Computed values

When a Ga atom (bonded to 4 O at 1.82 to 1.87 Å) (the higher in coupling of 2 such) in amorphous InGaZnO4 of low density (4.75 g/cm³) (defect-free, quenched sample 5) is calculated with HSE06 on r2SCAN geometries (remark: such values missed their lab check; a learned potential made the glass), the quadrupole interaction constant C_Q of the ⁷¹Ga nucleus is -5.3 MHz.